PET-OMat-S (machine-learned potential) gives the neutral Vac_{Pt} defect (4-fold site) in orthorhombic Sc₂Pt₃Si₂ in #55 (relative to the pure elements, supercell of 28 atoms) a formation energy E_f of 2.67 eV. DFT (PBEsol) predicts that Ta substituting for Zr in ZrV2 in I41/amd (under +2.4% of biaxial strain in the (001) plane, 12.5% Ta) has a near-Fermi-level density of states (DOS, window half-width ≈ 0.4 eV) of 1.702 states/eV per atom. PBE+rVV10L gives the neutral Sc_{Cd} defect in rhombohedral MgSc₄CdAl₂ in #166 (relative to the pure elements, supercell of 32 atoms) (remark: doubtful: it includes the strain energy of another functional's geometry) a formation energy E_f of 1.08 eV. DFT (PBEsol) gives orthorhombic CaIrS₂O in #63 a calculated E_g of 0.00 eV.